First-principles data

| Crystal | Space group | Theory | Bulk elastic modulus [GPa] |
|---|---|---|---|
| Ba2MnO4 | I4/mmm | r2SCAN+U | 109 |
| CaMg2Al | Cmcm | r2SCAN | 38 |
| Sc6CoPt5 | Cmmm | r2SCAN | 141 |
| SrMg2Al | Cmcm | r2SCAN | 33 |
| La4Ir3Ge | Pmm2 | r2SCAN | 86 |
| Sr4ZnGa3 | Pmm2 | r2SCAN | 30 |
| Ca2LaCu2Ge2 | R-3m | r2SCAN+rVV10 | 39 |
| U2Pd2In | P4/mbm | r2SCAN | 91 |
| Ca2Mg12Pd7 | P-6 | r2SCAN | 64 |
| InGeTe3 | P-31m | r2SCAN+rVV10 | 27 |
| BaSr4Ca | P4/mmm | r2SCAN | 12 |
| Sc2Mn2Ge2C | I4/mmm | r2SCAN | 97 |